DFT results

r2SCAN+rVV10 with HSE06 band edges gives a Nb(110)/lithium niobate-type LiTaO3(10−10) stack an n-SBH of 0.829 eV.
r2SCAN+rVV10 predicts that a film of cubic MgO(100) on orthorhombic KNbO3(100) has an ideal work of separation of 0.437 J m-2, a shortest nearest-neighbour distance across the interface of 2.14 angstrom and an interfacial dipole shift of 1.55 eV.